r2SCAN+rVV10 predicts that tris(acetylacetonato)ruthenium adsorbed on a full inhibitor layer of (dimethylamino)trimethylsilane (bound by SiMe3(NMe2) → SiC5H14N* + ½ H2; 1.9 per nm²) on pristine Ru(0001) (1.57 nm² supercell) has a minimum interatomic distance between O of the adsorbed molecule and H of the inhibitor layer of 2.49 Å, a Ru height of the precursor above the pristine layer's top heavy atom of 2.7 Å and a net Bader charge on the adsorbed molecule of -0.22 e.